Formula; Symmetry; Method; Enthalpy of formation [eV/atom]
SrMgP2O7; P21/c; HSE06 hybrid DFT; -2.80